{"formula": "IrAl2", "sg": "Cmcm, No. 63", "xc": "r2SCAN meta-GGA", "states at Fermi level with spin-orbit coupling [per eV per atom]": 0.18, "cohesive energy with spin-orbit coupling [eV/atom]": 5.39}
{"formula": "Mn3GeN", "sg": "I4/mcm, No. 140", "xc": "r2SCAN meta-GGA", "electrons per atom (filled shells, Mn 3d)": 5.6, "band centre from the Fermi level (filled shells, Mn 3d) [eV]": -3.02, "electrons per atom (filled shells, Ge 4s)": 1.6, "band centre from the Fermi level (filled shells, Ge 4s) [eV]": -9.39, "electrons per atom (filled shells, Ge 4p)": 3.4, "band centre from the Fermi level (filled shells, Ge 4p) [eV]": -3.59}
{"formula": "NaAg5Br8", "sg": "I-4", "xc": "r2SCAN+rVV10", "width of hyperbolic range [eV]": 0.00, "mean interband ε2 from 800 to 2500 nm": 5.2}
{"formula": "NbCr4Sn", "sg": "F-43m", "xc": "r2SCAN meta-GGA", "states at Fermi level with spin-orbit coupling [per eV per atom]": 0.55}
{"formula": "EuNp(PO4)2", "sg": "P-1, No. 2", "xc": "r2SCAN meta-GGA", "volume [Å³ per atom]": 12.2}
{"formula": "NiH", "sg": "Fm-3m", "xc": "r2SCAN meta-GGA", "reflectance (450 nm) [%]": 47, "reflectance (550 nm) [%]": 51, "reflectance (633 nm) [%]": 55, "reflectance (650 nm) [%]": 56}
{"formula": "InGeTe3", "sg": "P21/m", "xc": "r2SCAN+rVV10", "remark": "elastically unstable", "elastic constant (C44) [GPa]": -2.6, "elastic constant (C55) [GPa]": 19.5, "elastic constant (C66) [GPa]": 23.0, "elastic constant (C15) [GPa]": -9.5, "elastic constant (C25) [GPa]": -4.3, "elastic constant (C35) [GPa]": -7.2}
{"formula": "Hf5RuRh4", "sg": "P4/mmm, No. 123", "xc": "r2SCAN meta-GGA", "states at the Fermi level per eV per atom of its element (Hf 5d)": 0.66, "states at the Fermi level per eV per atom of its element (Ru 4d)": 0.32, "states at the Fermi level per eV per atom of its element (Rh 4d)": 0.74}
{"formula": "ScTi2N3", "sg": "Immm", "xc": "r2SCAN meta-GGA", "quadrupole coupling size (Ti) [MHz]": 7.33, "highest NQR line (Ti) [MHz]": 1.57}
{"formula": "antifluorite Rb2S", "sg": "Fm-3m", "xc": "r2SCAN+rVV10", "distance to the next valence band [eV]": 0.00}
{"formula": "CsNdZnTe3", "sg": "Cmcm, No. 63", "xc": "r2SCAN+rVV10", "shear modulus [GPa]": 12.5, "Young's modulus [GPa]": 31.5, "Poisson ratio": 0.26, "density [g/cm³]": 5.42, "hydrostatic bulk modulus [GPa]": 20.1, "universal anisotropy index": 2.2, "lab value": "density 5.45 g/cm³ (orthorhombic, 153 K, calculated from X-ray cell)"}
{"formula": "Zr2Mo3Si4", "sg": "P2_1/c, No. 14", "xc": "r2SCAN meta-GGA", "plasma frequency [eV]": 2.80, "rms Fermi velocity [×10⁵ m/s]": 2.73, "resistivity times mean free path [×10⁻¹⁶ Ω m²]": 18.5, "lowest plasma frequency [eV]": 2.61, "highest plasma frequency [eV]": 2.90, "resistivity times mean free path along best axis [×10⁻¹⁶ Ω m²]": 16.8}